{"compound": "a-InZnO (In:Zn = 5:1)", "system": "O atom (of those within 4 Å) whose 1s level changes most at an O vacancy (charge 0)", "method": "r²SCAN with a full core hole", "remark": "such values missed their lab check; a learned potential made the glass; most sites may ionize in a larger cell; some sites aren't minima in HSE06; some sites include a lasting rearrangement of the glass", "normalized first moment of the O K-edge XAS (528 to 548 eV, 1 eV broadening, aligned to the measured ZnO peak), averaged across the 3 sites with bonds to 2 In and 2 Zn [eV]": 538.50, "spectral center of mass of the oxygen K-edge XAS within 528–548 eV, after 1 eV broadening and alignment to the measured ZnO peak, mean over the 4 oxygen sites 3-fold coordinated by indium [eV]": 538.36, "normalized first moment of the O K-edge XAS (528 to 548 eV, 1 eV broadening, aligned to the measured ZnO peak), averaged across the 8 sites with bonds to 3 In and 1 Zn [eV]": 538.23, "spectral center of mass of the oxygen K-edge XAS within 528–548 eV, after 1 eV broadening and alignment to the measured ZnO peak, mean over the 4 oxygen sites 4-fold coordinated by indium [eV]": 538.08, "mean change in the oxygen K-edge X-ray absorption onset energy of the same atom on introducing the defect (21 sites) [eV]": -0.24, "lowest value over 21 sites of the oxygen K-edge X-ray absorption onset shift, referenced to the same atom without the defect [eV]": -0.53}